Relaxed structures from a DFT study of Li on Ga's site next to Mn on Ga's site in GaN (P63mc)

They can include metastable forms, forms that only their symmetry keeps from distorting, and reference structures, such as a clean host or a free molecule. Many lattices were held, and may come from another functional. Learned potentials proposed many of the starting structures, and made any amorphous part.

A supercell with the defect (76 Ga, 1 Li, 1 Mn and 78 N atoms, charge +1, net moment 1 μB), relaxed in HSE06:
156
Lattice="11.1438 -2.7574 5.1846 -1.592 -8.2721 10.3692 6.3679 -5.5148 -10.3692" pbc="T T T"
N 7.963 -6.448 -8.412
Ga 6.366 -7.354 -7.785
N 6.362 -7.359 -5.813
N 9.544 -7.356 -5.824
N 12.712 -7.352 -5.821
N 4.767 -4.597 -5.82
Ga 6.357 -9.197 -5.23
Ga 4.772 -6.432 -5.189
Ga 7.96 -6.442 -5.188
Ga 11.136 -6.435 -5.186
N 6.271 -9.232 -3.207
N 9.526 -9.192 -3.233
N 12.726 -9.192 -3.23
N 15.912 -9.205 -3.226
N 7.946 -6.45 -3.232
N 4.773 -6.425 -3.234
N 11.13 -6.435 -3.231
N 3.178 -3.669 -3.234
N 6.368 -3.677 -3.239
Mn 4.778 -10.101 -2.589
Ga 7.976 -10.144 -2.58
Ga 11.138 -10.114 -2.598
Ga 14.317 -10.119 -2.603
Ga 9.546 -7.354 -2.588
Ga 12.719 -7.354 -2.594
Ga 15.864 -7.386 -2.595
Ga 6.35 -7.319 -2.578
Ga 4.772 -4.576 -2.593
Ga 7.957 -4.594 -2.595
N 4.778 -9.971 -0.871
N 6.437 -12.895 -0.634
N 7.97 -10.113 -0.645
N 11.146 -10.11 -0.643
N 14.327 -10.117 -0.631
N 9.553 -7.352 -0.638
N 12.734 -7.353 -0.638
N 3.177 -7.337 -0.64
N 6.377 -7.336 -0.642
N 4.78 -4.597 -0.642
N 7.966 -4.587 -0.642
N 11.145 -4.593 -0.64
N 3.19 -1.852 -0.636
Li 4.779 -11.985 -0.243
Ga 7.956 -11.973 -0.004
Ga 14.344 -11.954 -0.045
Ga 11.155 -11.947 -0.004
Ga 6.413 -9.171 -0.033
Ga 9.563 -9.189 -0.001
Ga 12.734 -9.189 -0.006
Ga 4.778 -6.425 0.004
Ga 7.975 -6.418 0.002
Ga 11.145 -6.43 0.001
Ga 14.319 -6.426 -0.002
Ga 3.186 -3.677 -0.001
Ga 6.37 -3.674 0.001
Ga 1.592 -0.896 -0.01
N 3.193 -9.197 1.913
N 6.364 -9.195 1.911
N 9.554 -14.706 1.951
N 14.428 -11.989 1.979
N 7.984 -11.949 1.955
N 11.178 -11.947 1.953
N 9.556 -9.193 1.952
N 12.746 -9.205 1.951
N 1.588 -6.437 1.957
N 4.778 -6.437 1.95
N 7.967 -6.429 1.951
N 11.147 -6.432 1.954
N 3.187 -3.686 1.956
N 6.372 -3.678 1.954
N 9.565 -3.656 1.951
N 4.779 -11.955 2.19
Ga 6.428 -12.904 2.591
Ga 9.571 -12.873 2.591
Ga 12.726 -12.901 2.607
Ga 4.778 -10.058 2.598
Ga 7.964 -10.116 2.583
Ga 11.146 -10.11 2.596
Ga 14.34 -10.076 2.608
Ga 9.556 -7.352 2.594
Ga 3.184 -7.349 2.581
Ga 6.374 -7.346 2.581
Ga 12.736 -7.349 2.593
Ga 1.593 -4.595 2.588
Ga 4.781 -4.596 2.594
Ga 7.967 -4.588 2.601
Ga 11.145 -4.59 2.602
Ga 3.189 -1.847 2.587
Ga 6.36 -1.844 2.599
N 9.552 -12.867 4.545
N 12.728 -12.871 4.543
N 1.592 -10.103 4.539
N 4.774 -10.104 4.545
N 7.953 -10.11 4.537
N 11.142 -10.112 4.547
N 3.181 -7.357 4.534
N 6.365 -7.364 4.534
N 9.552 -7.356 4.547
N 12.735 -7.353 4.544
N 4.771 -4.6 4.547
N 7.953 -4.61 4.548
N 11.144 -4.596 4.549
N 14.263 -15.653 4.554
N 6.372 -12.874 4.551
N 1.584 -4.595 4.556
Ga 12.743 -14.731 5.183
Ga 4.775 -11.951 5.176
Ga 7.964 -11.946 5.182
Ga 11.136 -11.948 5.187
Ga 14.287 -11.929 5.153
Ga 3.176 -9.188 5.189
Ga 6.372 -9.19 5.189
Ga 9.548 -9.192 5.177
Ga 12.721 -9.179 5.187
Ga 1.595 -6.439 5.181
Ga 4.777 -6.438 5.177
Ga 7.956 -6.436 5.174
Ga 11.144 -6.424 5.178
Ga 3.185 -3.676 5.179
Ga 6.37 -3.676 5.178
Ga 9.552 -3.654 5.175
N 12.719 -14.706 7.141
N 7.958 -11.951 7.138
N 11.145 -11.948 7.14
N 3.181 -9.192 7.138
N 6.367 -9.194 7.142
N 9.549 -9.198 7.134
N 1.597 -6.435 7.129
N 4.776 -6.437 7.134
N 7.955 -6.441 7.134
N 11.146 -6.436 7.138
Ga 9.551 -7.357 7.744
Ga 9.55 -12.87 7.777
Ga 12.734 -12.873 7.769
Ga 1.584 -10.102 7.786
Ga 4.773 -10.112 7.777
Ga 7.959 -10.113 7.778
Ga 11.139 -10.112 7.776
Ga 0.044 -7.359 7.847
Ga 3.193 -7.358 7.784
Ga 6.366 -7.356 7.773
N 4.78 -10.111 9.728
N 7.97 -10.102 9.743
N 11.135 -10.102 9.742
N 3.214 -7.35 9.733
N 6.384 -7.352 9.74
N 9.554 -7.354 9.708
Ga 9.552 -9.175 10.349
Ga 7.966 -11.944 10.372
Ga 11.14 -11.946 10.37
Ga 3.182 -9.191 10.363
Ga 6.366 -9.196 10.369
N 11.132 -11.928 12.318
N 6.367 -9.192 12.316
N 9.553 -9.07 12.378
Ga 7.918 -10.117 13.034

A supercell with the defect (76 Ga, 1 Li, 1 Mn and 78 N atoms, charge +1, net moment 3 μB), relaxed in HSE06:
156
Lattice="11.1438 -2.7574 5.1846 -1.592 -8.2721 10.3692 6.3679 -5.5148 -10.3692" pbc="T T T"
N 7.963 -6.448 -8.412
Ga 6.366 -7.354 -7.785
N 6.362 -7.359 -5.813
N 9.544 -7.356 -5.824
N 12.712 -7.352 -5.821
N 4.767 -4.597 -5.82
Ga 6.357 -9.197 -5.229
Ga 4.772 -6.432 -5.189
Ga 7.96 -6.442 -5.188
Ga 11.136 -6.435 -5.186
N 6.271 -9.233 -3.207
N 9.526 -9.192 -3.233
N 12.726 -9.192 -3.231
N 15.912 -9.206 -3.226
N 7.945 -6.45 -3.232
N 4.773 -6.425 -3.234
N 11.13 -6.435 -3.231
N 3.178 -3.669 -3.234
N 6.368 -3.677 -3.239
Mn 4.778 -10.101 -2.591
Ga 7.975 -10.144 -2.58
Ga 11.138 -10.114 -2.598
Ga 14.317 -10.119 -2.603
Ga 9.546 -7.354 -2.588
Ga 12.719 -7.354 -2.594
Ga 15.864 -7.386 -2.595
Ga 6.35 -7.319 -2.578
Ga 4.773 -4.576 -2.593
Ga 7.957 -4.594 -2.595
N 4.778 -9.971 -0.87
N 6.437 -12.895 -0.634
N 7.97 -10.113 -0.645
N 11.146 -10.11 -0.643
N 14.327 -10.117 -0.631
N 9.553 -7.352 -0.638
N 12.734 -7.353 -0.638
N 3.177 -7.337 -0.64
N 6.377 -7.336 -0.642
N 4.78 -4.597 -0.642
N 7.966 -4.587 -0.642
N 11.145 -4.593 -0.64
N 3.191 -1.852 -0.636
Li 4.779 -11.985 -0.243
Ga 7.956 -11.973 -0.004
Ga 14.344 -11.954 -0.044
Ga 11.155 -11.947 -0.004
Ga 6.413 -9.171 -0.033
Ga 9.563 -9.189 -0.001
Ga 12.734 -9.189 -0.006
Ga 4.778 -6.425 0.004
Ga 7.975 -6.418 0.002
Ga 11.145 -6.43 0.001
Ga 14.319 -6.426 -0.002
Ga 3.186 -3.677 -0.001
Ga 6.37 -3.674 0.001
Ga 1.592 -0.896 -0.01
N 3.193 -9.197 1.913
N 6.364 -9.195 1.911
N 9.554 -14.706 1.951
N 14.428 -11.989 1.979
N 7.984 -11.949 1.955
N 11.178 -11.947 1.953
N 9.556 -9.193 1.952
N 12.746 -9.205 1.951
N 1.588 -6.437 1.957
N 4.778 -6.437 1.95
N 7.967 -6.429 1.951
N 11.146 -6.432 1.954
N 3.187 -3.686 1.956
N 6.372 -3.678 1.954
N 9.565 -3.656 1.951
N 4.779 -11.955 2.19
Ga 6.428 -12.904 2.591
Ga 9.571 -12.872 2.591
Ga 12.726 -12.901 2.607
Ga 4.778 -10.058 2.598
Ga 7.964 -10.116 2.583
Ga 11.146 -10.11 2.596
Ga 14.34 -10.076 2.607
Ga 9.556 -7.352 2.594
Ga 3.184 -7.349 2.581
Ga 6.374 -7.346 2.581
Ga 12.736 -7.349 2.593
Ga 1.593 -4.595 2.588
Ga 4.781 -4.596 2.594
Ga 7.967 -4.588 2.601
Ga 11.145 -4.59 2.602
Ga 3.189 -1.848 2.587
Ga 6.36 -1.844 2.599
N 9.552 -12.867 4.545
N 12.729 -12.871 4.542
N 1.592 -10.103 4.539
N 4.774 -10.104 4.545
N 7.953 -10.11 4.537
N 11.142 -10.112 4.547
N 3.181 -7.357 4.534
N 6.365 -7.364 4.534
N 9.552 -7.356 4.547
N 12.735 -7.353 4.544
N 4.771 -4.6 4.547
N 7.953 -4.61 4.548
N 11.144 -4.596 4.549
N 14.263 -15.652 4.554
N 6.372 -12.874 4.551
N 1.584 -4.595 4.556
Ga 12.743 -14.731 5.183
Ga 4.775 -11.951 5.176
Ga 7.964 -11.946 5.182
Ga 11.136 -11.948 5.187
Ga 14.287 -11.929 5.153
Ga 3.176 -9.188 5.189
Ga 6.372 -9.19 5.189
Ga 9.548 -9.192 5.177
Ga 12.721 -9.179 5.187
Ga 1.595 -6.439 5.181
Ga 4.777 -6.438 5.177
Ga 7.956 -6.436 5.174
Ga 11.144 -6.424 5.178
Ga 3.185 -3.676 5.179
Ga 6.37 -3.676 5.178
Ga 9.552 -3.653 5.175
N 12.719 -14.706 7.141
N 7.957 -11.951 7.138
N 11.145 -11.948 7.14
N 3.181 -9.192 7.138
N 6.367 -9.194 7.142
N 9.549 -9.199 7.134
N 1.597 -6.435 7.129
N 4.776 -6.437 7.134
N 7.954 -6.441 7.134
N 11.146 -6.436 7.138
Ga 9.551 -7.357 7.744
Ga 9.55 -12.87 7.777
Ga 12.734 -12.873 7.769
Ga 1.584 -10.102 7.786
Ga 4.773 -10.112 7.777
Ga 7.959 -10.113 7.778
Ga 11.139 -10.112 7.776
Ga 0.044 -7.359 7.847
Ga 3.193 -7.358 7.784
Ga 6.366 -7.356 7.773
N 4.781 -10.111 9.728
N 7.97 -10.102 9.743
N 11.135 -10.102 9.742
N 3.214 -7.35 9.733
N 6.384 -7.352 9.74
N 9.554 -7.354 9.708
Ga 9.552 -9.175 10.349
Ga 7.966 -11.944 10.372
Ga 11.14 -11.946 10.37
Ga 3.182 -9.191 10.364
Ga 6.366 -9.196 10.369
N 11.132 -11.928 12.318
N 6.367 -9.192 12.316
N 9.553 -9.069 12.378
Ga 7.918 -10.117 13.034
